We ran rev-vdW-DF2 on the band of the skeletal bend at CH bonded to two C and Hf (mixed with the bend of CH bonded to two C and Hf; skeletal bend at Hf bonded to five C and three O; the higher in wavenumber of 2 such; 2 modes per cell) at the reacting site after the step O-Hf(C5H5)(NMe2)(OH)* + H2O → O-Hf(C5H5)(OH)2* + HNMe2 (earlier: HfCp(NMe2)3 binds at O-H and loses NMe2 as HNMe2, then H2O replaces the grafted group's NMe2 with OH, releasing HNMe2) on (101) surface of α-cristobalite SiO2 with 4.9 Q³ silanols/nm² (1.6 nm² cell) (remark: not checked against measurements; the product may have lower forms) and found that its IR intensity per cell from the dynamic dipole normal to the surface is 0.1 km/mol.